{"formula": "AcGeN5Th2", "sg": "I4/mcm", "xc": "r2SCAN", "calculated direct gap Eg,dir with spin-orbit coupling included [eV]": 2.16}
{"formula": "KSbSr", "sg": "P4/nmm", "xc": "r2SCAN+rVV10", "calculated direct gap Eg,dir with spin-orbit coupling included [eV]": 1.61}